According to HSE, an O atom (bonded to 2 Si at 1.68 to 1.75 Å and 1 Hf at 2.20 Å; 4.4 Å from the defect's centre; 1.9 Å into the amorphous SiO2 from the SiO2/HfO2 interface nearest the channel's upper face) at an O vacancy (charge +2; 0.6 Å into the amorphous SiO2 from the SiO2/HfO2 interface nearest the channel's upper face) in a stack of film of HfO<sub>2</sub> on SiO<sub>2</sub>-covered Si(110) (remark: one small model of the interface; includes a wider rearrangement of the stack) has an intrinsic-atomic-orbital (IAO) charge of O (ground state) of -0.86 e.
According to HSE, an O atom (bonded to 2 Si at 1.65 to 1.66 Å with an angle of 142°; 2.1 Å from the defect's centre; 0.1 Å into the Si0.5Ge0.5 from the Si0.5Ge0.5/SiO2 interface at the channel's upper face) at a Si dangling bond (backed by one Ge, one O and one Si) with added F (charge 0; 0.2 Å into the Si0.5Ge0.5 from the Si0.5Ge0.5/SiO2 interface at the channel's upper face) in a stack of HfO2/SiO2 on Si0.5Ge0.5(001) strained to Si (remark: one small model of the interface; the alloy is an ordered stand-in) has an intrinsic-atomic-orbital (IAO) charge of O (ground state) of -0.89 e.